Lu2Ga (space group #139); HSE06; density of electronic states g(E) within roughly 0.2 eV on either side of the Fermi level 0.546 states/eV per atom; mean carrier speed at the Fermi energy 4.741 10⁵ m/s; G_VRH 42.87 GPa; Hill Young's modulus EH 104.0 GPa; C11 112.1 GPa; C12 21.70 GPa
InGa2Al3As4Sb2 (space group #8); r²SCAN; CBM effective mass 0.09 m_0
La2Pt (space group #140), in the unit cell of La2Ni; r²SCAN; intrinsic resistivity at 300 K 94.5 uOhm cm
wurtz-stannite AgCd2GaS4; MACE-MPA-0 (machine-learned potential); formation energy -0.59 eV/atom